DFT results

When double perovskite Ca3O6W (uniaxial strain ∥ [100]: -1.2%) is calculated with r²SCAN, the electron effective mass m* is 1.18 m_0.
When CdCrF6Tl (space group P312, #149) is calculated with rMS-RPBEl, the net spin moment is 0.33 μB per atom.
We ran SOGGA on In2O2ScY5 (space group Amm2, #38) (remark: doubtful: it includes the strain energy of another functional's geometry) and found that its E_form is -1.46 eV per atom.
When Al2In3P3Sb2 (space group Imm2, #44) (uniaxial strain ∥ [100]: +0.5%) is calculated with r²SCAN, the electron effective mass m* is 0.11 m_0.
We ran AM05 on Ca2GaIr4Si3 (space group P-4m2, #115) and found that its E_form is -0.84 eV per atom.
We ran r²SCAN on a 2D form of Bi2Ge2Te5 and found that its E_vac − E_VBM is 5.20 eV.
When Au5BiO5 (space group C2/m, #12) is calculated with HSE06, the calculated bandgap energy is 0.00 eV.
We ran vdW-DF3-opt1 on C4F12O5Sb2 (space group C2/c, #15) (at 4 GPa) and found that its calculated bandgap energy is 3.72 eV.